Q: What does r2SCAN give for Sr₂PtAg (R3m, rhombohedral)?
A: The formation energy is -0.49 eV/atom.

Q: What does MACE-MPA-0 (machine-learned potential) give for AgAuIn₈ (C222, orthorhombic)?
A: The formation energy is -0.06 eV/atom.

Q: What does PBEsol give for DyLi₂Pb (Fm-3m, cubic) (remark: doubtful)?
A: The formation energy is -0.39 eV/atom.

Task: estimate the HSE06 result for AgCu₃Sn₃ (I4mm, tetragonal).
Answer: formation energy 0.10 eV/atom

Q: What does r2SCAN give for BaMgAsO₄F (C2/c, monoclinic)?
A: The formation energy is -2.73 eV/atom.

Q: What does RPA@r2SCAN give for As₂SeTe₂ (R-3m, rhombohedral)?
A: The formation energy is -0.04 eV/atom.

Q: What does PBEsol give for Nb3CAs (Cmcm)?
A: The formation energy is -0.67 eV/atom.

Task: estimate the PET-OMAD-S (machine-learned potential) result for Ta₆V₂Pt (Immm, orthorhombic).
Answer: formation energy -0.16 eV/atom